Calculated properties

| crystal | space group | case | functional | remark | result |
|---|---|---|---|---|---|
| monoclinic RbSc$_{5}$Te$_{8}$ | C2/m, no. 12 | p-type carriers | HSE06 + SOC | - | S at carrier concentration 1e+18 cm⁻³ and T = 300 K 360 μV/K; S at carrier concentration 1e+19 cm⁻³ and T = 300 K 184 μV/K; S at carrier concentration 1e+20 cm⁻³ and T = 300 K 83 μV/K; S at carrier concentration 1e+21 cm⁻³ and T = 300 K 16 μV/K |
| monoclinic Mg$_{3}$HfTi$_{2}$N$_{6}$ | C2/m, no. 12 | p-type carriers | r2SCAN + SOC | The undoped crystal's own electrons and holes change the coefficient by 10 μV/K or more up to 10¹⁹ per cm³ at 900 K, and the second set's often at heavier doping and lower temperature too. Those values hang on the gap, and on giving electrons and holes the same relaxation time. r2SCAN usually makes a gap too narrow. HSE06 gives these bands a gap of 1.49 eV | S at carrier concentration 1e+18 cm⁻³ and T = 300 K 492 μV/K; S at carrier concentration 1e+19 cm⁻³ and T = 300 K 300 μV/K; S at carrier concentration 1e+20 cm⁻³ and T = 300 K 136 μV/K; S at carrier concentration 1e+21 cm⁻³ and T = 300 K 68 μV/K |
| monoclinic Hg$_{2}$ZnTe$_{3}$ | Cc, no. 9 | p-type carriers | HSE06 + SOC | - | S at carrier concentration 1e+18 cm⁻³ and T = 300 K 426 μV/K; S at carrier concentration 1e+19 cm⁻³ and T = 300 K 236 μV/K; S at carrier concentration 1e+20 cm⁻³ and T = 300 K 88 μV/K; S at carrier concentration 1e+21 cm⁻³ and T = 300 K 28 μV/K |
| orthorhombic BaCaSn | Pnma, no. 62 | p-type carriers | r2SCAN + SOC | The undoped crystal's own electrons and holes change the coefficient by 10 μV/K or more up to 10¹⁹ per cm³ at 600 K and up to 10²⁰ at 900 K, and the second set's often at heavier doping and lower temperature too. Those values, of which some even have their sign reversed, hang on the gap, and on giving electrons and holes the same relaxation time. r2SCAN usually makes a gap too narrow. HSE06 gives these bands a gap of 0.57 eV | S at carrier concentration 1e+18 cm⁻³ and T = 300 K 562 μV/K; S at carrier concentration 1e+19 cm⁻³ and T = 300 K 364 μV/K; S at carrier concentration 1e+20 cm⁻³ and T = 300 K 172 μV/K; S at carrier concentration 1e+21 cm⁻³ and T = 300 K 42 μV/K |
| AgNbS3 | Cmcm | electrons | HSE06 + SOC | - | S at carrier concentration 1e+18 cm⁻³ and T = 300 K -411 μV/K; S at carrier concentration 1e+19 cm⁻³ and T = 300 K -223 μV/K; S at carrier concentration 1e+20 cm⁻³ and T = 300 K -75 μV/K; S at carrier concentration 1e+21 cm⁻³ and T = 300 K -30 μV/K |
| hexagonal BaCa$_{2}$Y$_{6}$O$_{12}$ | P$\bar{6}$, no. 174 | electrons in the conduction band | HSE06 + SOC | - | S at carrier concentration 1e+18 cm⁻³ and T = 300 K -538 μV/K; S at carrier concentration 1e+19 cm⁻³ and T = 300 K -343 μV/K; S at carrier concentration 1e+20 cm⁻³ and T = 300 K -166 μV/K; S at carrier concentration 1e+21 cm⁻³ and T = 300 K -12 μV/K |
| Ag6TaVS8 | P-4m2 | holes | r2SCAN + SOC | The undoped crystal's own electrons and holes change the coefficient by 10 μV/K or more up to 10¹⁸ per cm³ at 900 K, and the second set's often at heavier doping and lower temperature too. Those values hang on the gap, and on giving electrons and holes the same relaxation time. r2SCAN usually makes a gap too narrow. HSE06 gives these bands a gap of 1.84 eV | S at carrier concentration 1e+18 cm⁻³ and T = 300 K 539 μV/K; S at carrier concentration 1e+19 cm⁻³ and T = 300 K 348 μV/K; S at carrier concentration 1e+20 cm⁻³ and T = 300 K 192 μV/K; S at carrier concentration 1e+21 cm⁻³ and T = 300 K 75 μV/K |
| Na2Pd(SeO4)2 | P-1 | electrons | r2SCAN + SOC | The electrons are so heavy that they may hop rather than move in bands, which the calculation assumes | S at carrier concentration 1e+18 cm⁻³ and T = 300 K -747 μV/K; S at carrier concentration 1e+19 cm⁻³ and T = 300 K -549 μV/K; S at carrier concentration 1e+20 cm⁻³ and T = 300 K -351 μV/K; S at carrier concentration 1e+21 cm⁻³ and T = 300 K -157 μV/K |
| Ba3Sc2O6 | I4/mmm | holes | HSE06 + SOC | - | S at carrier concentration 1e+18 cm⁻³ and T = 300 K 579 μV/K; S at carrier concentration 1e+19 cm⁻³ and T = 300 K 381 μV/K; S at carrier concentration 1e+20 cm⁻³ and T = 300 K 191 μV/K; S at carrier concentration 1e+21 cm⁻³ and T = 300 K 77 μV/K |
| monoclinic SrLaAlS$_{4}$ | P2$_{1}$/m, no. 11 | electrons in the conduction band | HSE06 + SOC | - | S at carrier concentration 1e+18 cm⁻³ and T = 300 K -420 μV/K; S at carrier concentration 1e+19 cm⁻³ and T = 300 K -228 μV/K; S at carrier concentration 1e+20 cm⁻³ and T = 300 K -84 μV/K |
| triclinic C$_{12}$H$_{12}$CdCl$_{2}$N$_{2}$O$_{2}$ | P$\bar{1}$, no. 2 | p-type carriers | HSE06 + SOC | - | S at carrier concentration 1e+18 cm⁻³ and T = 300 K 665 μV/K; S at carrier concentration 1e+19 cm⁻³ and T = 300 K 466 μV/K; S at carrier concentration 1e+20 cm⁻³ and T = 300 K 270 μV/K; S at carrier concentration 1e+21 cm⁻³ and T = 300 K 88 μV/K |
| Na3NpO4(OH)2 | Fdd2 | electrons | HSE06 + SOC | The electrons are so heavy that they may hop rather than move in bands, which the calculation assumes | S at carrier concentration 1e+18 cm⁻³ and T = 300 K -812 μV/K; S at carrier concentration 1e+19 cm⁻³ and T = 300 K -614 μV/K; S at carrier concentration 1e+20 cm⁻³ and T = 300 K -414 μV/K; S at carrier concentration 1e+21 cm⁻³ and T = 300 K -210 μV/K |
| Na3BiO(OH)4·2H2O | P-1 | holes | r2SCAN + SOC | The holes are so heavy that they may hop rather than move in bands, which the calculation assumes | S at carrier concentration 1e+18 cm⁻³ and T = 300 K 768 μV/K; S at carrier concentration 1e+19 cm⁻³ and T = 300 K 570 μV/K; S at carrier concentration 1e+20 cm⁻³ and T = 300 K 371 μV/K; S at carrier concentration 1e+21 cm⁻³ and T = 300 K 173 μV/K |
| monoclinic Ba$_{2}$MoO$_{3}$F$_{4}$ | Cc, no. 9 | p-type carriers | r2SCAN + SOC | The holes are so heavy that they may hop rather than move in bands, which the calculation assumes | S at carrier concentration 1e+18 cm⁻³ and T = 300 K 775 μV/K; S at carrier concentration 1e+19 cm⁻³ and T = 300 K 576 μV/K; S at carrier concentration 1e+20 cm⁻³ and T = 300 K 378 μV/K; S at carrier concentration 1e+21 cm⁻³ and T = 300 K 179 μV/K |
| tetragonal TlInTe2 | I4/mcm | holes | r2SCAN + SOC | The undoped crystal's own electrons and holes change the coefficient by 10 μV/K or more up to 10¹⁸ per cm³ at 600 K and up to 10¹⁹ at 900 K, and the second set's often at heavier doping and lower temperature too. Those values hang on the gap, and on giving electrons and holes the same relaxation time. r2SCAN usually makes a gap too narrow. HSE06 gives these bands a gap of 0.84 eV | S at carrier concentration 1e+18 cm⁻³ and T = 300 K 408 μV/K; S at carrier concentration 1e+19 cm⁻³ and T = 300 K 216 μV/K; S at carrier concentration 1e+20 cm⁻³ and T = 300 K 69 μV/K; S at carrier concentration 1e+21 cm⁻³ and T = 300 K 36 μV/K |
| monoclinic AgAs$_{2}$ | P2$_{1}$/c, no. 14 | electrons in the conduction band | HSE06 + SOC | - | S at carrier concentration 1e+18 cm⁻³ and T = 300 K -451 μV/K; S at carrier concentration 1e+19 cm⁻³ and T = 300 K -262 μV/K; S at carrier concentration 1e+20 cm⁻³ and T = 300 K -131 μV/K; S at carrier concentration 1e+21 cm⁻³ and T = 300 K -44 μV/K |
| triclinic Zr$_{2}$ON$_{2}$ | P1, no. 1 | electrons in the conduction band | HSE06 + SOC | - | S at carrier concentration 1e+18 cm⁻³ and T = 300 K -436 μV/K; S at carrier concentration 1e+19 cm⁻³ and T = 300 K -242 μV/K; S at carrier concentration 1e+20 cm⁻³ and T = 300 K -84 μV/K |
| monoclinic Sc$_{2}$Se$_{2}$S | C2/m, no. 12 | electrons in the conduction band | r2SCAN + SOC | The undoped crystal's own electrons and holes change the coefficient by 10 μV/K or more up to 10¹⁸ per cm³ at 900 K, and the second set's often at heavier doping and lower temperature too. Those values hang on the gap, and on giving electrons and holes the same relaxation time. r2SCAN usually makes a gap too narrow. HSE06 gives these bands a gap of 1.41 eV | S at carrier concentration 1e+18 cm⁻³ and T = 300 K -520 μV/K; S at carrier concentration 1e+19 cm⁻³ and T = 300 K -324 μV/K; S at carrier concentration 1e+20 cm⁻³ and T = 300 K -148 μV/K; S at carrier concentration 1e+21 cm⁻³ and T = 300 K -34 μV/K |
| BaCaZnTe3 | Cmcm | electrons | HSE06 + SOC | - | S at carrier concentration 1e+18 cm⁻³ and T = 300 K -384 μV/K; S at carrier concentration 1e+19 cm⁻³ and T = 300 K -196 μV/K; S at carrier concentration 1e+20 cm⁻³ and T = 300 K -61 μV/K |
| orthorhombic Sc$_{2}$TeS$_{2}$ | Immm, no. 71 | electrons in the conduction band | r2SCAN + SOC | The undoped crystal's own electrons and holes change the coefficient by 10 μV/K or more up to 10¹⁸ per cm³ at 900 K, and the second set's often at heavier doping and lower temperature too. Those values hang on the gap, and on giving electrons and holes the same relaxation time. r2SCAN usually makes a gap too narrow. HSE06 gives these bands a gap of 1.43 eV | S at carrier concentration 1e+18 cm⁻³ and T = 300 K -507 μV/K; S at carrier concentration 1e+19 cm⁻³ and T = 300 K -311 μV/K; S at carrier concentration 1e+20 cm⁻³ and T = 300 K -135 μV/K; S at carrier concentration 1e+21 cm⁻³ and T = 300 K -53 μV/K |
| tetragonal PtAlTaO$_{6}$ | P4$_{2}$nm, no. 102 | electrons in the conduction band | r2SCAN + SOC | - | S at carrier concentration 1e+18 cm⁻³ and T = 300 K -432 μV/K; S at carrier concentration 1e+19 cm⁻³ and T = 300 K -240 μV/K; S at carrier concentration 1e+20 cm⁻³ and T = 300 K -88 μV/K; S at carrier concentration 1e+21 cm⁻³ and T = 300 K -76 μV/K |
| orthorhombic NaScCl$_{4}$ | Pbcn, no. 60 | electrons in the conduction band | r2SCAN + SOC | The electrons are so heavy that they may hop rather than move in bands, which the calculation assumes | S at carrier concentration 1e+18 cm⁻³ and T = 300 K -774 μV/K; S at carrier concentration 1e+19 cm⁻³ and T = 300 K -575 μV/K; S at carrier concentration 1e+20 cm⁻³ and T = 300 K -377 μV/K; S at carrier concentration 1e+21 cm⁻³ and T = 300 K -178 μV/K |
| hexagonal Y$_{3}$CuSnS$_{7}$ | P6$_{3}$, no. 173 | electrons in the conduction band | HSE06 + SOC | - | S at carrier concentration 1e+18 cm⁻³ and T = 300 K -544 μV/K; S at carrier concentration 1e+19 cm⁻³ and T = 300 K -347 μV/K; S at carrier concentration 1e+20 cm⁻³ and T = 300 K -163 μV/K; S at carrier concentration 1e+21 cm⁻³ and T = 300 K -49 μV/K |
| cubic TaRhSn | F$\bar{4}$3m, no. 216 | electrons in the conduction band | HSE06 + SOC | - | S at carrier concentration 1e+18 cm⁻³ and T = 300 K -467 μV/K; S at carrier concentration 1e+19 cm⁻³ and T = 300 K -272 μV/K; S at carrier concentration 1e+20 cm⁻³ and T = 300 K -107 μV/K; S at carrier concentration 1e+21 cm⁻³ and T = 300 K -35 μV/K |
| orthorhombic TiRuSi | Pnma, no. 62 | p-type carriers | r2SCAN + SOC | The undoped crystal's own electrons and holes change the coefficient by 10 μV/K or more up to 10²¹ per cm³ at 300 K, up to 10²¹ at 600 K and up to 10²¹ at 900 K, and the second set's often at heavier doping and lower temperature too. Those values, of which some even have their sign reversed, hang on the overlap, and on giving electrons and holes the same relaxation time. HSE06 gives these bands no gap | S at carrier concentration 1e+18 cm⁻³ and T = 300 K -24 μV/K; S at carrier concentration 1e+19 cm⁻³ and T = 300 K -24 μV/K; S at carrier concentration 1e+20 cm⁻³ and T = 300 K -23 μV/K; S at carrier concentration 1e+21 cm⁻³ and T = 300 K 9 μV/K |
| columbite-type SnO$_{2}$ | - | electrons in the conduction band | HSE06 + SOC | - | S at carrier concentration 1e+18 cm⁻³ and T = 300 K -301 μV/K; S at carrier concentration 1e+19 cm⁻³ and T = 300 K -126 μV/K; S at carrier concentration 1e+20 cm⁻³ and T = 300 K -32 μV/K |
| orthorhombic SrInAs | Pnma, no. 62 | electrons in the conduction band | r2SCAN + SOC | The undoped crystal's own electrons and holes change the coefficient by 10 μV/K or more up to 10²⁰ per cm³ at 300 K, up to 10²¹ at 600 K and up to 10²¹ at 900 K, and the second set's often at heavier doping and lower temperature too. Those values hang on the overlap, and on giving electrons and holes the same relaxation time. r2SCAN can close a real gap. HSE06 gives these bands no gap | S at carrier concentration 1e+18 cm⁻³ and T = 300 K -10 μV/K; S at carrier concentration 1e+19 cm⁻³ and T = 300 K -10 μV/K; S at carrier concentration 1e+20 cm⁻³ and T = 300 K -15 μV/K; S at carrier concentration 1e+21 cm⁻³ and T = 300 K -23 μV/K |
| orthorhombic Li$_{2}$NiO$_{2}$ | - | p-type carriers | HSE06 + SOC | - | S at carrier concentration 1e+18 cm⁻³ and T = 300 K 727 μV/K; S at carrier concentration 1e+19 cm⁻³ and T = 300 K 528 μV/K; S at carrier concentration 1e+20 cm⁻³ and T = 300 K 333 μV/K; S at carrier concentration 1e+21 cm⁻³ and T = 300 K 160 μV/K |
| monoclinic Mg$_{2}$TeO$_{5}$ | C2/c, no. 15 | p-type carriers | HSE06 + SOC | - | S at carrier concentration 1e+18 cm⁻³ and T = 300 K 710 μV/K; S at carrier concentration 1e+19 cm⁻³ and T = 300 K 512 μV/K; S at carrier concentration 1e+20 cm⁻³ and T = 300 K 314 μV/K; S at carrier concentration 1e+21 cm⁻³ and T = 300 K 124 μV/K |
| tetragonal AgGa$_{2}$AsSe$_{2}$ | I$\bar{4}$m2, no. 119 | electrons in the conduction band | HSE06 + SOC | - | S at carrier concentration 1e+18 cm⁻³ and T = 300 K -206 μV/K; S at carrier concentration 1e+19 cm⁻³ and T = 300 K -69 μV/K |
| tetragonal Hf$_{2}$TiPt$_{4}$Sb$_{4}$ | I$\bar{4}$2m, no. 121 | p-type carriers | r2SCAN + SOC | The undoped crystal's own electrons and holes change the coefficient by 10 μV/K or more up to 10¹⁸ per cm³ at 900 K, and the second set's often at heavier doping and lower temperature too. Those values hang on the gap, and on giving electrons and holes the same relaxation time. HSE06 gives these bands a gap of 1.19 eV | S at carrier concentration 1e+18 cm⁻³ and T = 300 K 568 μV/K; S at carrier concentration 1e+19 cm⁻³ and T = 300 K 370 μV/K; S at carrier concentration 1e+20 cm⁻³ and T = 300 K 181 μV/K; S at carrier concentration 1e+21 cm⁻³ and T = 300 K 53 μV/K |
| rhombohedral Na$_{2}$Sn(OH)$_{6}$ | R$\bar{3}$, no. 148 | electrons in the conduction band | HSE06 + SOC | - | S at carrier concentration 1e+18 cm⁻³ and T = 300 K -391 μV/K; S at carrier concentration 1e+19 cm⁻³ and T = 300 K -202 μV/K; S at carrier concentration 1e+20 cm⁻³ and T = 300 K -63 μV/K |